Calculated properties

Formula, Space group, Theory, Result
K2SrThSe4, P2/m, r2SCAN+rVV10, "band centre from the valence band top (filled shells, Se 4p) -1.20 eV"
rubidium hexachloroantimonate(V), C2/c, r2SCAN+rVV10, "band centre from the valence band top (filled shells, Cl 3p) -1.38 eV"